First-principles data

tetragonal barium protactinium selenide BaPa2Se5 (I4/mcm)
functional: r²SCAN+rVV10
magnitude of ms(Pa) with SOC: 0.75 μB
total spin magnetic moment with spin-orbit coupling: 1.85 μB per formula unit

MnAu3Ga (Cmcm)
functional: DFT-r2SCAN
magnitude of ms(Mn) with SOC: 4.17 μB

PuHfF6 (Fm-3m)
functional: DFT-r2SCAN
magnitude of ms(Pu) with SOC: 4.91 μB
total spin magnetic moment with spin-orbit coupling: 5.82 μB per formula unit

Cs3WF8 (I-42m)
functional: r²SCAN+U
magnitude of ms(W) with SOC: 0.51 μB
total spin magnetic moment with spin-orbit coupling: 0.99 μB per formula unit

hexagonal CmHPo (P-6m2)
functional: DFT-r2SCAN
magnitude of the Cm spin magnetic moment with spin-orbit coupling: 6.27 μB

FrCuPuS3 (Cmcm)
functional: r²SCAN+rVV10
magnitude of ms(Pu) with SOC: 3.89 μB
total spin magnetic moment with spin-orbit coupling: 3.86 μB per formula unit

orthorhombic iridium titanium silicide Ir2TiSi (Cmcm)
functional: DFT-r2SCAN
magnitude of ms(Ti) with SOC: 0.22 μB

monoclinic tin vanadium fluoride SnVF2 (C2/m)
functional: r²SCAN+U+rVV10
magnitude of ms(V) with SOC: 2.26 μB

CsCl-type MnHg (Pm-3m)
functional: DFT-r2SCAN
magnitude of ms(Mn) with SOC: 4.25 μB

monoclinic sodium bismuth molybdenum fluoride Na2BiMoF8 (P2/m)
functional: r²SCAN+U
magnitude of ms(Mo) with SOC: 1.74 μB

CsCl-type USb
functional: r²SCAN+rVV10
magnitude of ms(U) with SOC: 2.55 μB
magnitude of ms(Sb) with SOC: 0.21 μB
total spin magnetic moment with spin-orbit coupling: 2.93 μB per formula unit

hexagonal Rh-Cu-Au compound RhCu6Au2 (P6/mmm)
functional: DFT-r2SCAN
magnitude of ms(Rh) with SOC: 0.46 μB